First-principles data

When triclinic NaSi₃BO₈ [P1̄] is calculated with r2SCAN meta-GGA, the E_form is -2.9 eV per atom.
When triclinic Cs₁₂Zr₆AsF₃₃ [P1] is calculated with r2SCAN meta-GGA, the E_form is -3.5 eV per atom.